{"formula": "dissociation of adsorbed Ru(dmbd)(CO)3 into adsorbed Ru(CO)3 and adsorbed dmbd on Ru(10-15)", "case": "dmbd: 2,3-dimethylbutadiene", "xc": "RPBE//rev-vdW-DF2", "remark": "it probably has a faster way to split; DFT didn't follow the whole path", "activation barrier from the adsorbed reactant [eV]": 0.59, "energy of the transition state relative to the gas-phase reactant [eV]": -1.30}
{"formula": "HCOOH(ad) → HCOO(ad) + H(ad) on EtCp/Mo(110) (EtCp precoverage 2.3 × 10¹⁴ cm⁻²)", "case": "in-plane cell area 1.75 nm²", "xc": "optB88-vdW//rev-vdW-DF2", "remark": "the same calculation in rev-vdW-DF2 missed its lab check on clean surfaces' barriers", "activation barrier from the adsorbed reactant [eV]": 0.47, "reverse activation barrier from the separately adsorbed products [eV]": 1.69}
{"formula": "transfer of one I atom from adsorbed cyclo[CH(SiI2)CHCHCHCH] to the surface, giving cyclo[CH(SiI)CHCHCHCH]*, on the silicon-terminated (110) facet of Mo5Si3", "xc": "RPBE//rev-vdW-DF2", "remark": "only an estimate, as no saddle converged", "activation barrier from the adsorbed reactant [eV]": 0.12}
{"formula": "surface reaction CHCOH_ads → CHCO_ads + H_ads on single-crystal Rh(100)", "xc": "rev-vdW-DF2", "remark": "this method missed its lab check", "activation barrier from the adsorbed reactant [eV]": 1.06, "energy of the transition state relative to the gas-phase reactant [eV]": -2.94}